Formula  System  Functional  Remark  ΔBE(Zn 2p3/2) vs. the substrate peak [eV]
fluorinated ZnO(101̄0) (wurtzite) with F at 11.9 per nm²  surface Zn atom (bonded to 3 O and 2 F; 1.4 Å below the adsorbate-free surface's top heavy atom) beside intact adsorbed iPrOH, adsorbate coverage of 0.75 per nm²  HSE06 ΔSCF on r2SCAN+rVV10 geometries  its lab check passed, but had no case like this; the surface is metastable, as it has a lower form; a bond of the surface opens  0.16